Computed values

Sc5Pd2Bi (I4/mcm, No. 140) was studied in r²SCAN, where its atomic volume equals 21.5 A^3/atom.

Zn5FeScO8 (R3m, No. 160) was studied in r2SCAN+U, where its atomic volume equals 11.7 A^3/atom.

Within r2SCAN+rVV10, SmBe2ScS5 (C222_1, No. 20) is found to have an atomic volume of 20.0 A^3/atom.

Within r2SCAN+rVV10, BiCuTiO4 (P4mm) is found to have an atomic volume of 15.3 A^3/atom.

Within HSE, RbLu(NO3)4 (P-42_1c, No. 114) is found to have an atomic volume of 16.6 A^3/atom.

Bi2MnHfS6 (P21/c) was studied in r2SCAN+rVV10, where its atomic volume equals 22.9 A^3/atom.

Within r2SCAN+rVV10, NiGaTe2 (I-42d, No. 122) is found to have an atomic volume of 25.7 A^3/atom.

Within r²SCAN, CrMn2Co3B3 (Pmma, No. 51) is found to have an atomic volume of 9.2 A^3/atom.

ZrSi2N4 (Cc, No. 9) was studied in r²SCAN, where its atomic volume equals 12.3 A^3/atom.

YCrNbO7 (P2_1/c, No. 14) was studied in r2SCAN+rVV10, where its atomic volume equals 14.7 A^3/atom.

Ca3IrO6 (P2_1/c, No. 14) was studied in HSE, where its atomic volume equals 12.8 A^3/atom.

Within r2SCAN+U, Rh2O3 (R-3c) (no spin) is found to have an atomic volume of 10.6 A^3/atom.

CaNiScO4 (P21/c) was studied in r2SCAN+U, where its atomic volume equals 10.9 A^3/atom.

Within r²SCAN, Hf7Ta12Sn17 (Fmmm, No. 69) (nonmagnetic calculation) is found to have an atomic volume of 20.9 A^3/atom.

Hf3CdB4 (P-6m2) was studied in r²SCAN, where its atomic volume equals 12.8 A^3/atom.

InWN3 (Pna2_1, No. 33) was studied in r²SCAN, where its atomic volume equals 13.0 A^3/atom.

Within r²SCAN, Al2Ge (Pmma, No. 51) is found to have an atomic volume of 18.6 A^3/atom.

BiGeNbSe6 (P-1) was studied in r2SCAN+rVV10, where its atomic volume equals 26.1 A^3/atom.

Mg3NiSb (P2, No. 3) was studied in r2SCAN+rVV10, where its atomic volume equals 22.0 A^3/atom.

Within r2SCAN+U+rVV10, Cr2Os2O11 (R-3m, No. 166) is found to have an atomic volume of 13.2 A^3/atom.

Within r2SCAN+U, Ti3O4 (Pmmm, No. 47) is found to have an atomic volume of 10.8 A^3/atom.

MgGe2As2 (I4_1/amd, No. 141) was studied in r²SCAN, where its atomic volume equals 24.5 A^3/atom.

CrTh4O8 (P-4, No. 81) was studied in r²SCAN, where its atomic volume equals 15.0 A^3/atom.

In2HfGeTe6 (P-62m) was studied in r2SCAN+rVV10, where its atomic volume equals 33.2 A^3/atom.

Sn2Se3 (R-3m, No. 166) was studied in r2SCAN+rVV10, where its atomic volume equals 26.1 A^3/atom.

TiMn2Rh (P4/mmm, No. 123) was studied in r²SCAN, where its atomic volume equals 14.4 A^3/atom.

Ba2SnO3 (P2_1/c, No. 14) was studied in r²SCAN, where its atomic volume equals 20.7 A^3/atom.

Within r2SCAN+rVV10, In5BiSe (P-1, No. 2) is found to have an atomic volume of 27.4 A^3/atom.

Within r²SCAN, AcTiO3 (Pm-3m) is found to have an atomic volume of 12.8 A^3/atom.

Within r²SCAN, MnIr2B (P-6m2) is found to have an atomic volume of 12.5 A^3/atom.

SrAg5Bi3 (P2_1/m, No. 11) (nonmagnetic calculation) was studied in r²SCAN, where its atomic volume equals 25.2 A^3/atom.

Within r2SCAN+U, Mg11V5O16 (Pm, No. 6) is found to have an atomic volume of 9.5 A^3/atom.